Computed values

- RhCu (Pm-3m), at 12 GPa: DFT-PBE density of states within about 0.2 eV of the Fermi level 1.978 states/eV per atom, mean Fermi velocity 2.703 10⁵ m/s
- Mo (P6₃/mmc): RPBE density of states within about 0.2 eV of the Fermi level 1.344 states/eV per atom, mean Fermi velocity 4.987 10⁵ m/s
- MnCoNi₆ (R-3m), at 4 GPa: DFT (LDA) density of states within about 0.2 eV of the Fermi level 1.457 states/eV per atom, spin polarisation near the Fermi level -23.09 %, largest spin moment on one atom 2.771 μB
- face-centered cubic Ir: DFT-PBEsol density of states within about 0.2 eV of the Fermi level 0.911 states/eV per atom, mean Fermi velocity 7.894 10⁵ m/s, shear modulus (Hill average) 242.2 GPa, Young's modulus (Hill average) 602.0 GPa, elastic constant C11 647.5 GPa, elastic constant C12 261.2 GPa [experiment: shear modulus 210 GPa (fcc, 298 K, annealed), Young's modulus 520 GPa (fcc), C11 580 GPa (fcc, 298 K), C12 242 GPa (single crystal, 300 K)]
- TiTa2 (Fd-3m), on the lattice of HfTa2: AM05 density of states within about 0.2 eV of the Fermi level 2.125 states/eV per atom, spin polarisation near the Fermi level -25.08 %, largest spin moment on one atom 0.503 μB
- AgSbSe2 (P4/mmm), +1.5% uniaxial strain along [110]: DFT-PBEsol density of states within about 0.2 eV of the Fermi level 0.275 states/eV per atom, mean Fermi velocity 4.398 10⁵ m/s, energy relative to the unstrained cell 1.624 meV/atom, uniaxial stress, positive in tension 1.577 GPa
- AgCu₂Co₂ (R3m), on the lattice of AgCu2Al2: DFT-PBE density of states within about 0.2 eV of the Fermi level 1.123 states/eV per atom, spin polarisation near the Fermi level -71.89 %, largest spin moment on one atom 1.815 μB
- TaAl3 (Pm-3m): DFT-PBE density of states within about 0.2 eV of the Fermi level 0.558 states/eV per atom, mean Fermi velocity 5.641 10⁵ m/s
- Cu5NiSn2 (Pmm2), +1.6% uniaxial strain along [010]: DFT-r2SCAN density of states within about 0.2 eV of the Fermi level 0.345 states/eV per atom
- Heusler AuCuZn₂: PBEsol+D3(BJ) density of states within about 0.2 eV of the Fermi level 0.245 states/eV per atom, mean Fermi velocity 13.61 10⁵ m/s
- δ-WN (P-6m2): DFT-PBEsol density of states within about 0.2 eV of the Fermi level 0.496 states/eV per atom, mean Fermi velocity 7.239 10⁵ m/s, shear modulus (Hill average) 181.8 GPa, Young's modulus (Hill average) 474.6 GPa, elastic constant C11 688.2 GPa, elastic constant C12 205.7 GPa [experiment: WN (phase not stated): Young's modulus 390 GPa (single crystal)]
- NbC (P6₃mc), on the lattice of NbN: DFT-PBE density of states within about 0.2 eV of the Fermi level 0.637 states/eV per atom, mean Fermi velocity 4.544 10⁵ m/s